DFT results

LAK gives KFe2PBr in I4mm (under 2 GPa) an electronic density of states near the Fermi level (within about 0.2 eV) of 0.324 states/eV per atom, a spin polarization ratio near the Fermi energy of -26.57 % and a largest atomic spin magnetic moment of 3.073 μB.
DFT (PBEsol) predicts that ZrVC2 in P4/mmm has an electronic density of states near the Fermi level (within about 0.2 eV) of 0.469 states/eV per atom, an average vF of 4.108 10⁵ m/s, a GH of 179.0 GPa, a Young's modulus (Voigt–Reuss–Hill average) of 436.4 GPa, an elastic tensor component C11 of 487.5 GPa and an elastic tensor component C12 of 169.5 GPa.
DFT (PBE) gives HfMoC in P31m an electronic density of states near the Fermi level (within about 0.2 eV) of 0.577 states/eV per atom.
DFT (PBE) predicts that TmYAg2 in Fm-3m ((111) biaxial strain, ε = +0.75%) has an electronic density of states near the Fermi level (within about 0.2 eV) of 2.372 states/eV per atom, an average vF of 1.578 10⁵ m/s, a spin polarization ratio near the Fermi energy of -72.60 %, a largest atomic spin magnetic moment of 1.326 μB, a total energy per atom referenced to zero strain of 0.935 meV atom⁻¹ and a mean in-plane stress σ∥ (positive = tensile) of 0.880 GPa.
rSCAN gives AgAl3 in P63/mmc an electronic density of states near the Fermi level (within about 0.2 eV) of 0.435 states/eV per atom.
DFT (PBEsol) predicts that MnCoNi6 in C2/m ((001) biaxial strain, ε = +0.5%) has an electronic density of states near the Fermi level (within about 0.2 eV) of 1.326 states/eV per atom, a spin polarization ratio near the Fermi energy of -64.01 % and a largest atomic spin magnetic moment of 3.123 μB.
DFT (PBEsol) gives L12 ScGa3 (remark: doubtful) an electronic density of states near the Fermi level (within about 0.2 eV) of 0.453 states/eV per atom and an average vF of 5.981 10⁵ m/s.
DFT (PBEsol) predicts that TiNbGe2Si2 in C2 has an electronic density of states near the Fermi level (within about 0.2 eV) of 0.292 states/eV per atom.
DFT-LDA gives ordered ZrSe1.5Te0.5 in Cm ((100) biaxial strain, ε = -0.5%) (remark: doubtful) an electronic density of states near the Fermi level (within about 0.2 eV) of 0.161 states/eV per atom.
PW91 predicts that IrSn2 in Fm-3m (under 1 GPa) has an electronic density of states near the Fermi level (within about 0.2 eV) of 0.460 states/eV per atom and an average vF of 7.270 10⁵ m/s.
DFT-LDA gives GeScGaS4 in R3m an electronic density of states near the Fermi level (within about 0.2 eV) of 0.257 states/eV per atom.
DFT-LDA gives RhCu2 in I4/mmm an electronic density of states near the Fermi level (within about 0.2 eV) of 1.086 states/eV per atom and an average vF of 3.101 10⁵ m/s.